First-principles data

- amorphous SiO2 covered with Si-CH3 at 4.1 per 100 Å², one impact of a neutral 15 eV Ar atom, incident along the normal, aimed at a point 0.1 Å from the middle of the widest gap between the top atoms, on a line that passes 1.83 Å from O 1.7 Å below the top and 1.53 Å from O 2.5 Å below the top, slab at 0 K: r2SCAN molecular dynamics (remark: not checked against measurements; one trajectory, not a mean; a learned potential made the glass) polar exit angle θf of scattered Ar, measured from the normal 21 degrees, Ar scattering angle on reflection (0 = undeflected) 159 degrees